DFT results

Calculations on O atom on Ru(0001) precovered with 1.9 N,N′-dimethylacetamidinate (Me-amd) groups per nm² (1.59 nm² cell, Me-amd: N,N'-dimethylacetamidinate) with optB88-vdW//rev-vdW-DF2 (remark: the same calculation in rev-vdW-DF2 missed its lab check on clean surfaces) yield a formation energy (against H2O(g) and H2(g)) of -0.69 eV. With HISS, we obtain for interstitial Li near the interface of HfO2/SiO2 on Si(001) (model 2) (2.3 Å into the amorphous SiO2 from interface 3, the second interface of SiO2 with HfO2, bonded to 2 O at charge +1, Fermi level at the VBM of Si, against bcc Li) (remark: one site in one model; a hybrid's energy for a metal is a doubtful reference; not checked against measurements) a formation energy (charge +1) of -2.45 eV. Calculations on CH2CHCHCH_ads on rhodium (100) with optB88-vdW//rev-vdW-DF2 (remark: the same calculation in rev-vdW-DF2 missed its lab check) yield a formation energy (against CH4(g) and H2(g)) of 2.64 eV. Calculations on CHCC on Hf/N-terminated HfN(100) with r2SCAN+rVV10//rev-vdW-DF2 (remark: the same calculation in rev-vdW-DF2 missed its lab check) yield a formation energy (against CH4(g) and H2(g)) of 4.64 eV. With optB88-vdW//rev-vdW-DF2, we obtain for Al(CH3) on Al/Ru-terminated RuAl(110) (remark: the same calculation in rev-vdW-DF2 missed its lab check) a formation energy (against Al(s), CH4(g) and H2(g)) of -1.03 eV. With HSE06, we obtain for interstitial O near the interface of SiO2 on the polar faces of 4H-SiC (3.1 Å into the amorphous SiO2 from interface 1, the Si face, (0001), of 4H-SiC against SiO2, bonded to 1 O + 1 Si at charge 0, bonded to 2 Si at charge -2, Fermi level at the VBM of 4H-SiC, against O2 molecules) (remark: one site in one model; not checked against measurements) a formation energy (charge 0) of 1.92 eV, a formation energy (charge -1) of 3.57 eV and a formation energy (charge -2) of 4.72 eV. Calculations on CHCHCHCHCHCH adsorbed on Ir(100) with r2SCAN+rVV10//rev-vdW-DF2 (remark: the same calculation in rev-vdW-DF2 missed its lab check) yield a formation energy (against CH4(g) and H2(g)) of 3.88 eV. Calculations on CH2CH2OH adsorbed on Mo(110) precovered with 2.3 (EtCp) per nm² (1.75 nm² cell) with rev-vdW-DF2 (remark: this method missed its lab check on clean surfaces) yield a formation energy (against CH4(g), H2O(g) and H2(g)) of 1.71 eV.